{"compound": "Hf3TiC4", "space_group": "Pm-3m", "method": "DFT-r2SCAN", "G-modulus [GPa]": 191, "Young's modulus [GPa]": 455}